First-principles data

When Si occupying Cu sites at the (211) twin boundary of θ-CuAl₂ (most stable site, one solute atom per 0.74 nm²) is calculated with r²SCAN, the r_min(Si–Cu) measured from the solute is 2.33 Å, the r_min(Si–Al) measured from the solute is 2.60 Å, the Bader charge of the Si solute is -1.50 e and the V_Voronoi of the Si solute is 13.3 Å^3.